DFT results

Q: What does HSE06 give for ZnHg$_{2}$CdTe$_{4}$ (No. 115) ((110)-plane biaxial strain: +2%) (remark: without LO-TO splitting)?
A: The top zone-centre optical mode is 172 cm⁻¹.